| crystal | space group | system | functional | result |
|---|---|---|---|---|
| Cs2SiS4 | C2/m | - | PBEsol | electron effective mass m* 3.13 m_e |
| Ca-Ni-Zn compound Ca2Ni2Zn | C2/c | - | PBE | E_f -0.3 eV/atom |
| indium aluminum nitride (InAlN2) | Cm | - | PBE | volume 13 Å³/atom |
| SbRhS4 | - | sheet | LDA | VBM depth below vacuum 5.9 eV |